First-principles data

Within GGA-PBEsol, rock-salt strontium oxide is found to have a formation energy from the elements of -2.81 eV per atom. In the lab, SrO (Fm-3m) shows a formation enthalpy of -592 kJ/mol (NaCl type, 298 K).
monoclinic CaLa2CoNi (No. 6) was studied in LDA (remark: doubtful: it includes the strain energy of another functional's geometry), where its ΔH_mix relative to CaLa2Ni2 (Cmmm) and CaLa2Co2 (Cmmm) equals -2.633 meV/atom.
Within PET-OMat-S (machine-learned potential), LaPdCuZn (R3m) is found to have a bulk modulus K of 71 GPa.
Within r²SCAN0, trigonal CdSnTeO6 (No. 149) (on the lattice of CdGeTeO6) is found to have a theoretical bandgap energy of 5.29 eV.